First-principles data

Crystal; Case; Theory; Remark; Position of the +2/+1 charge transition level relative to the valence-band maximum of 4H-SiC [eV]; E_CBM − ε(+2/+1) in 4H-SiC [eV]; +2/+1 CTL referenced to the VBM of amorphous SiO2 [eV]; (+2/+1) charge transition level below the CBM of amorphous SiO2 [eV]
extra carbon atom in an interstitial position near the SiO2/SiC(1-100) boundary (4H polytype); 0.6 Å into amorphous SiO2 from interface 2, bonded to 1 O + 1 Si at charge +2 and to 3 Si at charge -2; HSE; "one site in one model; one charge is only metastable; this method missed its lab check"; -0.30; 3.43; 2.18; 5.29